Computed values

compound  symmetry  theory  DOS near EF (about ±0.2 eV) [states/eV per atom]
CuZrP2  P4/nmm  MS-B86bl  0.320